Calculated properties

Ta<sub>2</sub>Ru<sub>3</sub>Zn (space group P4/mmm, tetragonal) was studied in r2SCAN, where its magnitude of C<sub>Q</sub>(Zn) equals 5.40 MHz and its highest ν<sub>NQR</sub>(Zn) equals 1.62 MHz.